At the HSE06 level, molybdenum in an interstitial position (Mo_i) in monoclinic HfO2 (charge +1, spin 1/2, about C1 symmetry, nucleus: O with 4 Hf at 2.14 to 2.36 Å, 2.82 Å from the atom with the most spin) shows a smallest-magnitude principal value of the ¹⁷O hyperfine tensor of -19.9 MHz, a principal component of A(¹⁷O) with the second-largest magnitude of -19.9 MHz, a ¹⁷O A-tensor eigenvalue of largest magnitude of -37.4 MHz and a core-polarization contribution to the ¹⁷O isotropic hyperfine coupling constant of 4.33 MHz. At the r2SCAN level, an O atom (bonded to 3 In and 1 Ga; 2.92 Å from the defect) at interstitial H (charge +1; as a hydroxyl; nearest metals In at 2.5 Å, In at 2.7 Å, Ga at 2.7 Å, Ga at 2.9 Å and In at 3.1 Å) in non-crystalline InGaZnO4 (remark: such values missed their lab check; a learned potential made the glass) shows a ¹⁷O C_Q of -1.46 MHz and an EFG asymmetry parameter η of 0.76. According to PBEsol on r2SCAN geometries, [0001](10-10) slip in BN (space group P6_3mc, no. 186) (d = 1.47 Å between the atomic planes on either side of the cut) (remark: not checked against measurements; the true top may lie between two points; the crystal came apart on this path, so it's no barrier to slip) has an unstable SFE with out-of-plane relaxation only of 8072 mJ/m². At the PBEsol ΔSCF on r2SCAN+rVV10 geometries level, a C atom (bonded to 2 O and C, and to W of the surface) of intact adsorbed EtCOOH on bare W(110) (coverage 0.88 per nm²) (remark: not checked against measurements) shows a C 1s binding energy shift relative to C bonded to 2 O and C in gas-phase propionic acid, after adding the work function of the adsorbate-free surface of -3.37 eV. At the PBEsol ΔSCF on r2SCAN+rVV10 geometries level, a Hf atom (bonded to 3 N and 5 C, and to Si of the surface) of intact adsorbed HfCp(NMe2)3 on bare (100)-oriented silicon surface with asymmetric dimers in a primitive (2×2) pattern (at a coverage of 0.85/nm²) (remark: its lab check passed, but had no case like this; partly dissociated, with a bond stretched by over 18%; its calibration, in a metal, may not carry over; less sure, as electrons probably drifted into a level that the hole pulls down; less sure for a transition metal in a compound) shows a Hf 4f7/2 binding energy (referenced to the vacuum level of the adsorbate-free surface, calibrated to one measured line) of 21.24 eV. According to r2SCAN-D4//ωB97X-D3(BJ), dissociative ionization of gas-phase BBrI by electron impact to give BI⁺ + Br + 2e⁻ (remark: not checked against measurements) has a minimum energy thermochemically required for the reaction at 0 K of 12.27 eV. According to scalar-relativistic r2SCAN, the Ni + Nb system (two neutral atoms in free space) (stationary Ni atom bombarded by Nb at the stated lab energy, classical treatment, repulsive wall only, lowest state found) (remark: not checked against measurements) has a Sn(E = 258 eV) of 449 eV Å², a Sn(E = 775 eV) of 871 eV Å², a Sn(E = 2583 eV) of 1670 eV Å² and a Sn(E = 7749 eV) of 2680 eV Å². According to ωB97M(2)//PBE0-D3(BJ), the gas-phase reaction NbCp(CO)4 → Nb(CO)4 + Cp (remark: not checked against measurements) has a ΔH_rxn at 298 K of 498.8 kJ/mol. According to ωB97M-V/SMD//B3LYP-D4, the second activated complex in the rupture of the Si–N bond of Si(NH2)F2–N(SiH3)2 (a cluster mimicking silicon nitride) by HF2⁻ in aqueous medium (3 further explicit waters, etchant at 1 mol/L, associative path; at this point: 2 H transfers) has a Wiberg bond order (WBO) of the silicon–nitrogen bond to the leaving group of 0.74, a central Si atomic charge (IAO) of 1.93 e and a leaving N atom charge (IAO) of -1.32 e. At the LAK with a full core hole on r2SCAN geometries level, an O atom (neighbours Ga at 1.85 Å (which has 5 O), In at 2.03 Å (4 O), In at 2.14 Å (6 O)) in amorphous oxide with a metal composition of In:Ga:Zn = 4:1:1 (pristine, quenched model 2, 1 eV broadening, energies calibrated against the measured ZnO peak) (remark: such values missed their lab check; a learned potential made the glass) shows an O K-edge absorption onset at a cross section of 0.25 Mb of 531.81 eV, a centroid energy of the O K-edge absorption spectrum between 528 and 548 eV of 538.42 eV, an O K-edge NEXAFS peak position (1st of 3) of 534.3 eV, a photon energy of O K-edge absorption peak 2 of 3 of 536.5 eV and an energy of the 3rd of 3 peaks in the O K-edge XAS spectrum of 540.1 eV. According to transition-state theory on optB88-vdW//r2SCAN+rVV10, the reaction HfCl4 → HfCl3* + Cl* at a full inhibitor layer of acetylacetone (enol) (bound by Hacac → C5H7O2* + H*; 2.6 per nm²), less one molecule per cell, on pristine C54-TiSi2(001) (cell footprint 1.57 nm², gas pressure set to 10 Pa) (remark: not checked against measurements; from a constrained structure, not a true saddle; the slab has a lower form; with estimated vibrations) has an Arrhenius activation energy of the reaction from the adsorbed state at 250 °C of 0.37 eV, a log10 of the rate constant from the adsorbed state in s⁻¹ at 250 °C of 9.5, a log10(k_−1/s⁻¹) for the reverse step at 250 °C of 11.9 and a log₁₀ of the forward reaction rate per surface site (s⁻¹) at 250 °C, back reaction ignored of 4.1. According to scalar-relativistic CCSD(T), the Y + Os system (two neutral atoms in free space) (state: lowest found, energy reference: free atoms) (remark: not checked against measurements; lacks spin-orbit coupling, which matters here; less sure, as one determinant describes the pair poorly) has an interaction energy at a separation of 2 Å of -2.791 eV. According to scalar-relativistic r2SCAN, the Y + Ru system (two neutral atoms in free space) (lowest electronic state found, head-on collision, vs. center-of-mass energy) (remark: not checked against measurements) has a minimum internuclear distance at a collision energy of 1000 eV of 0.665 Å and a minimum internuclear distance at a collision energy of 3000 eV of 0.4725 Å. According to r2SCAN ΔSCF on r2SCAN+rVV10 geometries, an S atom (in HHfI2S; bonded to H and Hf; accepting an H bond from O) of the adsorbed product of the step O-HfI3* + H2S → O-HfI2(SH)* + HI (earlier: HfI4 binds at O-H and loses I as HI) on α-cristobalite SiO2 (101) with silanol number αOH = 4.9 nm⁻² (single silanols) (at a coverage of 0.61/nm²) (remark: its lab check passed, but had no case like this; the product may have lower forms) has a S 2p3/2 binding energy (referenced to the vacuum level of the adsorbate-free surface, calibrated to one measured line) of 167.90 eV. According to PBEsol + dilute-defect thermodynamics, Al3Pd2 (space group P-3m1, no. 164) (Al-rich by 0.2 at.%) (remark: the same calculation in r2SCAN missed its lab check on diffusion in compounds; a lower path may exist) has an Ea,eff for V_Pd-mediated diffusion along [001] at 300 °C (formation + migration) of 2.98 eV, an effective activation energy for diffusion along c via the Al antisite-vacancy pair at 300 °C (formation + migration) of 2.87 eV, an effective activation energy for diffusion along c via the Pd antisite-vacancy pair at 300 °C (formation + migration) of 6.25 eV, an effective activation energy for divacancy-mediated diffusion along the c axis at 300 °C (formation + migration) of 4.06 eV and an apparent activation energy for diffusion parallel to c by the Pd interstitial mechanism at 300 °C, formation and migration energies combined of 5.53 eV. At the rev-vdW-DF2 level, an adlayer of RhCp on Rh(111) (1.01 nm² surface supercell) shows a Φ at 4.0 adsorbates per nm² of 3.70 eV and a mean Bader partial charge summed over each adsorbate, at 4.0 adsorbates per square nanometer of 0.06 e. According to LAK on r2SCAN geometries, an In atom (bonded to 5 O; to 4 O without the defect; 3.79 Å from the defect) at interstitial H (charge -1; as H on metal; nearest metals Zn at 1.6 Å, Zn at 1.9 Å, Zn at 2.8 Å, Zn at 3.0 Å and In at 3.1 Å) in amorphous In-Ga-Zn oxide (In:Ga:Zn = 2:1:3) (remark: such values missed their lab check, which had only other elements; a learned potential made the glass; the structure isn't a minimum in HSE06; usually not the lowest form at this charge) has a quadrupole coupling constant C_Q of ¹¹⁵In of 138 MHz. According to B3LYP-D4/C-PCM, the second transition state in the aqueous cleavage of the Si-N bond of Si(OSiH3)2(NH2)-NHSiH3 (a cluster model of silicon oxynitride) by HF with H3O⁺ (3 further explicit waters, etchant at 1 mol/L, its parts already together, associative path; at this point: H transfer) has a distance between the central Si and the leaving N of 1.797 Å and an abs(ν_imag) of 978 cm-1. According to r2SCAN, the 13 O atoms (those within 4 Å of the defect) at an O vacancy holding one H (charge -1; as H on metal; the missing O was bonded to 4 Zn; nearest metals Zn at 1.9 Å, Zn at 2.1 Å, Zn at 2.1 Å, Zn at 2.8 Å and Zn at 3.0 Å) in amorphous oxide with a metal composition of In:Ga:Zn = 1:1:4 (remark: not checked against measurements; a learned potential made the glass; it may ionize in a larger cell; metals trap two of the electrons, and in HSE06 such forms are almost never as stable as charge +1; without the cell's charged background, about 0.2 eV higher per unit of positive charge) has a mean initial-state ΔEB(O 1s) relative to the same atoms with no defect of -0.08 eV. At the r2SCAN-D4//ωB97X-D3(BJ) level, the gas-phase dissociative ionization e⁻ + ZnMe(hfac) → Zn(hfac) + CH3⁺ + 2 e⁻ (hfac: hexafluoroacetylacetonato) (remark: not checked against measurements) shows a minimum energy thermochemically required for the reaction at 0 K of 13.11 eV. According to PBE0-D3(BJ)//ωB97X-D3(BJ), the dissociation of GaHCl2 into GaCl2 and H in the gas phase (remark: not checked against measurements) has a BDE at 0 K of 3.13 eV. According to PBE0-D3(BJ)//ωB97X-D3(BJ), the protolytic elimination of HF from MoF6 + HCl to form MoClF5 in the gas phase (remark: the same calculation in ωB97M-V missed its lab check on transition metals' reaction enthalpies) has a heat of reaction ΔH at 298 K of 23.7 kJ/mol. At the r2SCAN level, Ti on Al's site in CuAl2 (space group I4/mcm) (θ phase structure, 96-site supercell) shows a largest eigenvalue of the elastic dipole tensor of 2.4 eV. According to HSE06 on r2SCAN+rVV10 geometries, a free-standing θ-Al2O3(001) slab (C2/m) with 6 cation layers (indexed with a = 11.8 Å, b = 2.9 Å, c = 5.6 Å, slab cell relaxed in plane, per-area values normalized to the as-cut area, no adsorbates) (remark: not checked against measurements; the film left that phase as it relaxed, and what it became depends on the search; the k-mesh can miss a band edge) has an IP (average of both sides) of 8.05 eV, an electron affinity E_vac − EC (avg. of both sides) of 3.06 eV and a computed E_gap (counting any surface states) of 4.99 eV. According to RPBE, interstitial B at the coincidence interface of Si-terminated CoSi2(111) with β-Si3N4(0001) (one impurity atom per 0.49 nm², near-coincidence match of 4:1 surface cells, in-plane rotation 0°, misfit accommodated by straining Si3N4 -1.2% and -1.2%) (remark: the same calculation in r2SCAN missed its lab check; an idealized interface, with no sites tried inside the Si3N4; the fracture surfaces are metastable; includes a transfer of charge that parted faces wouldn't have) has a Rice-Wang strengthening energy per solute atom (positive = strengthening, negative = embrittling), solute remaining on the Si3N4 surface of -2.16 eV. According to transition-state theory with Eckart tunneling on CCSD(T)//ωB97X-D3(BJ), the vapor-phase conversion of WF6 and Si2H6 into WHF5 and SiH3SiH2F by exchange of ligands (remark: not checked against measurements; its basis overbinds saddles with such heavy atoms, so the barrier is probably too low) has a log₁₀[k∞(100 °C)/(cm³ molec⁻¹ s⁻¹)] of -29.5, a log₁₀[k∞(200 °C)/(cm³ molec⁻¹ s⁻¹)] of -26.2, a log₁₀[k∞(300 °C)/(cm³ molec⁻¹ s⁻¹)] of -24.1 and a log₁₀[k∞(400 °C)/(cm³ molec⁻¹ s⁻¹)] of -22.5. At the r2SCAN on HSE06 geometries level, a carbon vacancy next to a carbon vacancy (VC–VC) in 4H-CSi (4H polytype, charge +1, spin 1/2, on the hexagonal site of C and the quasi-cubic site of C, about Cs symmetry, nucleus: Si with 4 C at 1.88 to 1.92 Å, 3.09 Å from the atom with the most spin, mean of 2 alike) shows a spin density integrated over the atom's Voronoi cell of 0.005 electrons. At the r2SCAN+SOC level, GaLi2Pd (space group F-43m, no. 216) (remark: not checked against measurements) shows a total Fermi surface area, summed over both spins of 36.8 Å⁻², a ⟨vF⟩ of 9.70 ×10⁵ m/s and a N(EF) of 0.343 states/(eV atom). According to optB88-vdW//rev-vdW-DF2, CHCHCHCHCCHO* dissociation to CCHCHCHCCHO* + H* at the (211) surface of iridium (remark: the same calculation in rev-vdW-DF2 missed its lab check) has an activation energy (Ea) relative to the adsorbed reactant state of 0.96 eV. According to ωB97M-V//ωB97X-D3(BJ), the gas-phase dissociative electron attachment e⁻ + CHBr3 → CHBr2⁻ + Br (remark: not checked against measurements) has a minimum energy thermochemically required for the reaction at 0 K of 0.80 eV. According to PBEsol, Ti-doped polar orthorhombic ZrO2 (Pca2₁) with Ti on 18.8% of cation sites (zero stress, one Zr26Ti6O64 SQS supercell, coherent switching, oxygen moving across the cation planes, Pbcm pathway) (remark: not checked against measurements) has an activation barrier for ferroelectric switching of 91.3 meV per formula unit, a ΔE between final and initial polarization states, E_final − E_initial, with dopants kept on their original sites of -1.5 meV per formula unit and a Psp (half the switching charge along c) of 70.6 μC/cm². According to r2SCAN+SOC, Au2Be (space group I4/mmm, no. 139) (relaxed using the r2SCAN functional) has a product of bulk resistivity and electron mean free path for current along a, with constant mean free path of 9.02 ×10⁻¹⁶ Ω m², a c-axis ρ₀λ figure of merit in the constant-mean-free-path approximation of 9.30 ×10⁻¹⁶ Ω m² and a resistivity times electron mean free path (same λ for all states, from the directional mean of the conductivity) of 9.11 ×10⁻¹⁶ Ω m².